Calculated properties

With r²SCAN+rVV10, we obtain for PbNiBr₆ (space group P4₂/m, No. 84) a density of 5.42 g/cm³, an energy above competing phases of 92 meV/atom and a cohesive energy of 2.68 eV/atom.